Calculated properties

With GGA-PBEsol, we obtain for h-BN-like GaN with 8.33% Nd substitution on the cation sublattice, layers constrained to be planar (cell and ions relaxed to zero stress, single Ga44Nd4N48 SQS cell) (remark: not checked against measurements) an a-axis lattice constant of 3.382 Å and a unit-cell parameter c of 4.763 Å.

Calculations on interstitial N adjacent to interstitial N (N_i–N_i) in 4H-carborundum (4H polytype, charge 0, on the C site with 4 Si at 1.89 Å, atom: N with 2 C at 1.46 to 1.53 Å and 1 Si at 1.65 Å, part of the defect) with r2SCAN ΔSCF (remark: such values missed their lab check) yield a ΔE_B(N 1s) relative to N_C (q = +1) of -1.49 eV, an initial-state component of the N 1s XPS chemical shift, referenced to nitrogen substituting for carbon in the +1 charge state of -1.74 eV and a final-state contribution to the N 1s core-level shift relative to N on the C site in charge state +1 of 0.25 eV.

With r2SCAN + harmonic transition-state theory, we obtain for an As dangling bond (backed by one Al, one Ga and one In) near the interface of Al2O3 on As-terminated In0.5Ga0.5As(001) (1.0 Å into the In0.5Ga0.5As from interface 2, the lower As-terminated (001) face of In0.5Ga0.5As against Al2O3, total charge +1, reaction: As-H + H in a bond of the channel → bare As + H2) (remark: one path at one site in one model; the bonds that change differ from those named; more than one step, with one saddle converged; only H's modes are counted, with one too many at the saddle; no tunnelling; not checked against measurements) a hydrogen/deuterium rate ratio of the forward reaction at 125 °C of 1.5, a hydrogen/deuterium rate ratio of the forward reaction at 400 °C of 1.2, a deuterium kinetic isotope effect (k_H/k_D) for the backward reaction at 125 °C of 1.8 and a deuterium kinetic isotope effect (k_H/k_D) for the backward reaction at 400 °C of 1.5.

Calculations on antipolar o-HfO2 (Pbca) with Sn substituted at 18.8% of the cation sites (cell and ions relaxed to zero stress, single Hf26Sn6O64 SQS cell) with GGA-PBEsol (remark: not checked against measurements) yield an energy relative to the polar orthorhombic Pca2_1 phase of -11.7 meV per formula unit.

With RPBE ΔSCF on r2SCAN+rVV10 geometries, we obtain for a C atom (bonded to H, 2 C and Ru, and to Mo of the surface; C-C 1.42 to 1.51 Å, C-Ru 2.23 Å, C-surface Mo 2.19 Å) of intact adsorbed (benzene)(1,3-cyclohexadiene)ruthenium on uncovered (110) face of molybdenum (adsorption density 0.89 nm⁻²) (remark: its lab check passed, but had no case like this; partly dissociated, with a bond stretched by over 18%) a C 1s core-level binding energy relative to E_F (calibrated against one experimental peak) of 284.84 eV.

With r2SCAN+rVV10, we obtain for pseudomorphic Cu on Ni(110) (remark: this method missed its lab check on wetting) a per-atom energy of added monolayer 3 with the unstrained bulk metal as zero of -0.01 eV.

Calculations on interstitial F (F_i) diffusion in face-centered cubic platinum (path: the lowest for long-range travel) with GGA-PBEsol (remark: it may have changed its form; this method missed its lab check) yield a migration energy at -2% biaxial strain in the (111) plane for the most favorable orientation of 0.356 eV.

Calculations on the cyclic surface species cyclo[CCCH2CCHCHCHCH] on the mixed aluminum/iridium-terminated IrAl(110) face with rev-vdW-DF2 yield a total net Bader charge summed over the adsorbate atoms of -1.04 e, a ΔΦ_ads at an area of 1.02 nm² per adsorbate of -0.94 eV and a highest harmonic wavenumber of the adsorbate of 3055 cm⁻¹.

With rev-vdW-DF2 on r2SCAN+rVV10 geometries, we obtain for the reaction Si-O + H2O → Si-OH + H-O of one molecule with one Si-O bond in SiCO glass without hydrogen (carbon content 9 at.%, represented by Si42C10O64) (for one representative 1.63 Å Si–O bond, attacked Si coordinated by 3 O and 1 C, leaving O by 2 Si, Si–O–Si angle 139°) (remark: not checked against measurements; the glass is a bond-switching model; other bonds change too) a pre-reactive complex energy relative to the separated reactants (free molecule and empty glass) of 0.52 eV.

With rev-vdW-DF2//r2SCAN+rVV10, we obtain for the reaction BuCCH → C6H9* + H* (by C-H scission, opening one of the surface's Si-O bonds; BuCCH = 1-hexyne) on amorphous SiO2 with 4.1 OH per nm² (1.45 nm² cell) (remark: not checked against measurements; one patch of a glass that a learned potential made; the slab has a lower form) a reaction energy from the separated reactants to the adsorbed products, with the surface annealed of -0.17 eV.

With rev-vdW-DF2, we obtain for the band of the antisymmetric C-H stretch of CH3 bonded to N (the higher in wavenumber of 2 such; 7 modes per cell) at the reacting site after the step Hf(NMe2)4 → Hf(NMe2)3* + NMe2* on uncovered (0001) face of ruthenium (slab model with a cell area of 1.0 nm²) (remark: not checked against measurements; the product may have lower forms) an infrared intensity I_⊥ (per cell, field perpendicular to the surface plane) of 31 km/mol.

Calculations on the initial uptake of tricarbonyl(trimethylenemethane)ruthenium after the inhibitor thiophene (100 Pa; a layer with a one-molecule gap in each cell wherever it stays) on bare TiN(100) vs. amorphous SiO2 (4.1 OH nm⁻²) (precursor pressure of 10 Pa) with transition-state theory on r2SCAN+rVV10 (no better than guessing on published processes) (remark: this method missed its lab check on sticking probabilities; first steps on ideal surfaces, not a film's selectivity; one patch of a glass that a learned potential made; the limits are for a further step that takes 1 s or no time; the reference surface relaxed to a lower form; the slab has a lower form; this approach missed its lab check on selectivity) yield a lower bound of log10 of the TiN(100)-to-SiO2 uptake-rate ratio at 250 °C of 3.7, a lower bound of log10 of the TiN(100)-to-SiO2 uptake-rate ratio at 350 °C of -5.1, an upper limit of log10 of the uptake rate on TiN(100) over that on SiO2 at 250 °C of 8.7 and an upper limit of log10 of the uptake rate on TiN(100) over that on SiO2 at 350 °C of 6.4.

With GGA-PBEsol, we obtain for the band of the antisymmetric Si-H stretch of SiH3 bonded to Ge (2 modes per cell) at the reacting site after the step Si2H6(g) → SiH3* + SiH3* (at neighbouring atoms of two dimers in one row (bare Si and bare Ge)) on otherwise H-terminated Si(001)-2×1 (slab model with a cell area of 2.4 nm²) (remark: the product may have lower forms) an intensity-weighted band centre (harmonic) of 2151 cm⁻¹.

With one-shot HSE06 on r2SCAN+rVV10 orbitals and geometries, we obtain for an isolated slab with 6 metal-atom layers built from bulk P21/c HfO2 in the (001) orientation (H2O adsorbed on both faces, 4 per 26 Å² on each) (remark: not checked against measurements) a total energy referenced to the bulk monoclinic (P21/c) crystal and isolated H2O molecules at T = 0 K of -181.8 meV per cation.

Calculations on one Ru atom on a free-standing 1H-MoS2 sheet with an O impurity on one S site of the upper surface with rev-vdW-DF2 on r2SCAN+rVV10 geometries (remark: the same calculation in r2SCAN+rVV10 missed its lab check) yield a binding energy at the most stable site, relative to the free atom (positive = bound) of 3.21 eV, an energy at the top of the pass-through barrier, relative to the atom far from the sheet of -0.26 eV, an energy change from an adatom on the pristine sheet to the most stable site of -0.01 eV and a relative energy of the pass-through transition state (zero: adatom on pristine sheet) of 2.93 eV.

Calculations on the initial uptake of MoO2Cl2 after the inhibitor acetylacetone (enol) (100 Pa; a full layer wherever it stays) on bare TiN(100) vs. amorphous HfO2 (6.7 OH nm⁻²) (precursor pressure of 10 Pa) with transition-state theory on optB88-vdW//r2SCAN+rVV10 (no better than guessing on published processes) (remark: r2SCAN+rVV10 missed its lab check on sticking probabilities; first steps on ideal surfaces, not a film's selectivity; one patch of a glass that a learned potential made; this approach missed its lab check on selectivity; uptake on HfO2 is rough) yield a log₁₀ of the uptake-rate ratio of TiN(100) to HfO2 at 250 °C of -3.6.